scheelite-type SrMoO4 [I41/a]
functional: HSE12
computed maximum bandgap in the neighbourhood of the Fermi energy: 5.676 eV
computed energy separation between the highest filled and lowest empty states: 5.676 eV

Ca4PAsBr2 [#10]
functional: HLE16
computed maximum bandgap in the neighbourhood of the Fermi energy: 2.211 eV
computed energy separation between the highest filled and lowest empty states: 2.211 eV